Calculated properties

According to LDA, monoclinic Zn2MgCa3N2Sb2 (Pm, #6) has a density of states N(E) averaged over approximately EF ± 0.2 eV of 0.052 states/eV per atom.